Calculated properties

r²SCAN run on monoclinic Ga2Nb3O8 (Cm), (010) facet finished: surface formation energy = 1.0 J/m^2
r²SCAN run on CaMo3Se4 (P-1), (001) surface finished: surface formation energy = 0.5 J/m^2
r²SCAN run on herzenbergite (SSn), (210) facet finished: surface formation energy = 0.3 J/m^2
r²SCAN run on monoclinic Fe2Pd5 (C2/c), (201) facet finished: surface formation energy = 1.6 J/m^2